Computed values

The (11-20) surface of HgSiN2 (space group P3m1) (6.3 Å film) was studied in r²SCAN (remark: doubtful: it includes the strain energy of another functional's geometry), where its surface energy equals -0.14 J/m². A (110) slab of cobalt niobium oxide CoNbO4 (space group C2/m, No. 12) (3.6 Å thin film) was studied in PBEsol, where its surface energy equals 0.77 J/m². zincblende zinc sulfide(110) (space group F-43m, No. 216) (5.7 Å thin film) was studied in LDA (remark: doubtful: it includes the strain energy of another functional's geometry), where its surface energy equals 0.68 J/m². epsilon-iron(0001) (3.8 Å thin film) was studied in LDA (remark: doubtful), where its surface energy equals 3.51 J/m². Experiment gives Fe (δ, Im-3m) a mean surface energy of 2.22 J/m² (high temperature, printed temperature unit doubtful). Within r2SCAN+SOC, the (110) surface of GaAlN2 (space group P4/mmm) (12.4 Å film) is found to have a surface energy of 1.25 J/m². Within PBEsol, the (110) surface of TiSiGe (space group F222) (8.4 Å film) is found to have a surface energy of 2.13 J/m². The (001) surface of YInN2 (space group I41/amd) (11.6 Å film) was studied in WC (remark: doubtful: it includes the strain energy of another functional's geometry), where its surface energy equals 1.14 J/m². A (110) slab of ruthenium iron silicide Ru2FeSi (space group Fm-3m, No. 225) (4.2 Å thin film) was studied in PET-OMat-S (machine-learned potential), where its surface energy equals 2.21 J/m². A (101) slab of titanium vanadium silicide TiV4Si3 (space group I4/mcm, No. 140) (10.6 Å thin film) was studied in PBE, where its surface energy equals 2.06 J/m². A (110) slab of sinoite (disilicon dinitride oxide) (4.7 Å thin film) was studied in RPBE (remark: doubtful: it includes the strain energy of another functional's geometry), where its surface energy equals 1.74 J/m². Within PET-OMAD-S (machine-learned potential), the (001) surface of wulfenite (PbMoO4) (space group I41/a) (12.3 Å film) is found to have a surface energy of 0.26 J/m². Within SevenNet-0 (machine-learned potential), CaC2-type lutetium dicarbide(100) (space group I4/mmm, No. 139) (3.5 Å thin film) is found to have a surface energy of 0.93 J/m². corundum-type gallium oxide(0001) (9.0 Å thin film) was studied in r²SCAN (remark: doubtful: it includes the strain energy of another functional's geometry), where its surface energy equals 1.51 J/m². Within PBE, MoGeSi(100) (space group I4mm, No. 107) (11.4 Å thin film) (remark: doubtful: it includes the strain energy of another functional's geometry) is found to have a surface energy of 2.25 J/m². Within PBE, pyrite-type ruthenium dioxide(110) (6.8 Å thin film) (remark: doubtful: it includes the strain energy of another functional's geometry) is found to have a surface energy of 1.59 J/m². zirconium monogermanide(10-10) (space group P6_3/mmc, No. 194) (9.9 Å thin film) was studied in PBEsol (remark: doubtful: it includes the strain energy of another functional's geometry), where its surface energy equals 1.33 J/m². Within PBE, wurtzite aluminum phosphide(10-10) (space group P6_3mc, No. 186) (13.4 Å thin film) (remark: doubtful: it includes the strain energy of another functional's geometry) is found to have a surface energy of 0.79 J/m². Ti4C3N(11-20) (space group R-3m, No. 166) (4.6 Å thin film) was studied in PBE, where its surface energy equals 3.53 J/m². Within r²SCAN, α-Bi2Pd(010) (space group C2/m, No. 12) (6.5 Å thin film) (remark: doubtful: it includes the strain energy of another functional's geometry) is found to have a surface energy of 0.59 J/m². Within PBEsol, Ni2GeSi(100) (space group Pmn2_1, No. 31) (8.4 Å thin film) is found to have a surface energy of 1.92 J/m². The (11-20) surface of In2AlPAs2 (space group P3m1) (8.4 Å film) was studied in PBEsol+D3 (remark: doubtful: it includes the strain energy of another functional's geometry), where its surface energy equals 0.79 J/m². PbSnSeTe(11-20) (space group R3m, No. 160) (6.6 Å thin film) was studied in PBE (remark: doubtful: it includes the strain energy of another functional's geometry), where its surface energy equals 0.36 J/m². Within LDA, the (11-20) surface of alpha-NaFeO2-type SrHfN2 (space group R-3m) (8.2 Å film) is found to have a surface energy of 1.94 J/m². The (010) surface of NbVO5 (space group Cm) (9.3 Å film) was studied in SCAN (remark: doubtful: it includes the strain energy of another functional's geometry), where its surface energy equals 0.72 J/m². Within r²SCAN, the (10-10) surface of hcp Pb (space group P63/mmc) (17.9 Å film) (remark: doubtful: this method may have relaxed the cell to another structure than the given one) is found to have a surface energy of 0.30 J/m². Measurements on Pb (fcc, Fm-3m) find a mean surface energy of 0.56 J/m². Within PBEsol, Ga3As2Sb(11-20) (space group P3m1, No. 156) (6.2 Å thin film) is found to have a surface energy of 0.63 J/m². A (11-20) slab of Co2Al intermetallic (space group P-3m1, No. 164) (4.0 Å thin film) was studied in PET-OMat-S (machine-learned potential), where its surface energy equals 1.98 J/m². Within PET-OMAD-S (machine-learned potential), a (001) slab of Pd2Ga intermetallic (space group Pnma, No. 62) (15.6 Å thin film) is found to have a surface energy of 1.61 J/m². A (110) slab of strontium copper nitride SrCu2N2 (space group P2/m, No. 10) (7.5 Å thin film) was studied in MACE-MPA-0 (machine-learned potential), where its surface energy equals 0.32 J/m². Within PBE+D3(BJ), a (11-20) slab of indium gallium antimonide In4GaSb5 (space group R3m, No. 160) (7.0 Å thin film) (remark: doubtful: it includes the strain energy of another functional's geometry) is found to have a surface energy of 0.54 J/m². Within MACE-MPA-0 (machine-learned potential), a (10-11) slab of PdNi4 intermetallic (space group R-3m, No. 166) (6.7 Å thin film) is found to have a surface energy of 2.20 J/m². Within r²SCAN, the (110) surface of TiMoN (space group I41md) (5.9 Å film) (remark: doubtful: it includes the strain energy of another functional's geometry) is found to have a surface energy of 2.86 J/m².